Computed values

1. monoclinic NaO7ScV2 (C2): DFT-PBEsol volume 14 Å3/atom
2. tetragonal AlCuIrNb (P4/nmm): DFT-PBEsol volume 14 Å3/atom
3. monoclinic Mn2NiPd3 (C2/m), -1.6% strain applied along the [010] axis: DFT (r2SCAN) volume 14 Å3/atom
4. monoclinic ordered Hf2.5Ti0.5CN2 (C2/m), +1% (001) biaxial strain: DFT (r2SCAN) volume 12 Å3/atom
5. rhombohedral HfO6Sc2Sr (R-3): MACE-MPA-0+D3(BJ) (machine-learned potential) volume 14 Å3/atom
6. orthorhombic Hg2MgTe6Zn3 (Pmm2): PET-OMat-S (machine-learned potential) volume 33 Å3/atom
7. tetragonal ordered CaMg0.5Hg0.5As2 (I-4m2): PET-MAD-S 1.6 (machine-learned potential) volume 23 Å3/atom
8. hexagonal Hf6Sb2V (P-62m), pressurized to 3 GPa: DFT (r2SCAN) volume 21 Å3/atom
9. monoclinic Hf5Rh (C2/m): MACE-MPA-0 (machine-learned potential) volume 20 Å3/atom
10. orthorhombic Au2Ba4BiP (Pmmm): hybrid DFT (HSE06) volume 33 Å3/atom
11. CsIBr6 (P-1), started as P-1: hybrid DFT (HSE06) (remark: doubtful: it relaxed to a cell whose proportions differ from the given one's by over 8%) volume 44 Å3/atom
12. RuWO5 (Amm2): DFT-PBEsol volume 13 Å3/atom